DFT results

Task: estimate the ωB97M-V//ωB97X-D3(BJ) result for the gas-phase dissociative ionization e⁻ + In(NEtMe)2 → In(NEtMe) + NEtMe⁺ (rearranged) + 2 e⁻ (remark: not checked against measurements).
Answer: minimum energy thermochemically required for the reaction at 0 K 5.81 eV

Task: estimate the r2SCAN+rVV10 result for a free-standing (0001) film of 10 cation layers cut from layered hexagonal (P63/mmc) ZnO (indexed on a 3.4 × 3.4 × 4.4 Å cell, bare) (remark: not checked against measurements).
Answer: surface stress component parallel to the 3.42 Å lattice vector (positive = tensile) 2.72 N/m, in-plane surface stress normal to the 3.42 Å lattice vector (positive = tensile) 2.69 N/m and magnitude of the surface shear stress along the 3.42 Å cell edge 0.01 N/m

Q: What does r2SCAN+rVV10 give for a slab model of the monoclinic HfO₂ (111) surface (P21/c, free-standing, 5 cation layers) (with 2 × (O replaced by NH) on each face per 49 Å² cell) (remark: not checked against measurements)?
A: The surface stress component parallel to the 7.26 Å lattice vector (positive = tensile) is 4.18 N/m, the in-plane surface stress normal to the 7.26 Å lattice vector (positive = tensile) is 1.92 N/m and the magnitude of the surface shear stress along the 7.26 Å cell edge is 1.51 N/m.

Q: What does PBE0-D4//rev-vdW-DF2 give for solid Zn(C12H27N2Si)(Et) (C12H27N2Si has SMILES CC(C)(C)[N-][Si](C)(C)CN1CCCCC1) (molecular crystal, space group P-1, 2 formula units per primitive cell) (remark: the same calculation in rev-vdW-DF2 missed its lab check on differences between like compounds)?
A: The E_sub (no ZPE or thermal corrections) is 102.4 kJ/mol, the molar enthalpy of sublimation at T = 298 K, taken as the electronic sublimation energy minus 2RT is 97.4 kJ/mol and the D4 dispersion contribution to the static sublimation energy is 115.1 kJ/mol.

Q: What does RPBE//rev-vdW-DF2 give for the reaction W(CH3)6* → W(CH2)(CH3)5* + H* on Si-terminated tetragonal WSi2(112) (remark: only an estimate, as no saddle converged; the reactant is unbound in this method, so this means little)?
A: The activation energy (E_a) relative to the adsorbed reactant state is 1.12 eV.

Q: What does DFT (r2SCAN) give for an ordered substitutional alloy with C occupying 1/32 of the Si sites in Si (Fd-3m) (neutral Si31C cell of symmetry I-43m, in shear on (111) along [11-2], other stresses relaxed)?
A: The d(Si–Si) (most elongated Si–Si bond, shear strain γ = 38.5%) is 2.513 Å and the d(Si–Si) (most elongated Si–Si bond, shear strain γ = 42%) is 2.520 Å.

Task: estimate the hybrid DFT (HSE06) result for a substitutional fluorine impurity (F_O) in low-density (5.53 g cm⁻³) amorphous InGaZnO₄ (at an O site originally bonded to In at 2.13 Å, In at 2.16 Å, In at 2.22 Å, In at 2.34 Å) (remark: a learned potential made the glass; not checked against measurements; one site in one model; the ion has left its site, so it's more like an interstitial near a neutral vacancy; includes a lasting rearrangement of the glass).
Answer: charge-state transition level (−/+) under the CBM -0.08 eV

Q: What does transition-state theory on rev-vdW-DF2//r2SCAN+rVV10 give for the reaction OH* + nPrCOOH → C4H7O2* + H2O (nPrCOOH = butanoic acid) on amorphous SiO₂ with a methylated surface, used as a model of SiOCH, having 2.8 Si-CH₃ and 1.4 OH per square nanometer (1.45 nm² cell, gas at 10 Pa) (remark: not checked against measurements; one patch of a glass that a learned potential made; the slab may have a lower form)?
A: The −k_B d ln k_des/d(1/T) of the gaseous product at 250 °C is 0.25 eV and the lg(k_des/s⁻¹) for gaseous product desorption, T = 250 °C is 12.3.

Task: estimate the optB88-vdW//rev-vdW-DF2 result for the decomposition of Pt(CH₂)* to Pt* + CH₂* over silicon-terminated PtSi(011) (indexed with b < a < c) (remark: this method puts whole depositions too far uphill).
Answer: ΔE of reaction with adsorbates at infinite separation 0.28 eV

Q: What does LAK on r2SCAN geometries give for an In atom (bonded to 6 O; 3.74 Å from the defect) at an O vacancy holding two H (charge +2; as one H on metal and a hydroxyl; the missing O was bonded to 2 In, 1 Ga and 1 Zn; nearest metals In at 2.0 Å, In at 2.2 Å, Ga at 2.2 Å, Zn at 2.9 Å and Ga at 3.4 Å) in amorphous In-Ga-Zn oxide (In:Ga:Zn = 3:1:2) (remark: such values missed their lab check, which had only other elements; a learned potential made the glass)?
A: The ¹¹⁵In quadrupole coupling C_Q (eQV_zz/h) is 250 MHz.

Task: estimate the hybrid DFT (HSE06) result for monoclinic (P21/c) Hf0.5Zr0.5O2 with La on 18.8% of the cation sites and compensating vacancies on 4.69% of the O sites (stress-free, one quasi-random Hf13Zr13La6O61 cell) (remark: not checked against measurements; the monoclinic phase is strongly distorted).
Answer: smallest pseudocubic lattice constant 5.254 Å, intermediate pseudo-cubic cell parameter 5.272 Å and maximum pseudocubic lattice parameter 5.409 Å

Task: estimate the optB86b-vdW on r2SCAN geometries result for substitutional cobalt on the tantalum site (Co_{Ta}) in Ta₂C (P-3m1) (rich limits set by the pure elements or spontaneous vacancies, ignoring other compounds) (remark: not checked against measurements).
Answer: dissolution energy of Co from bulk Co (Ta-rich) 2.51 eV and dissolution energy of Co from bulk Co (C-rich) 1.51 eV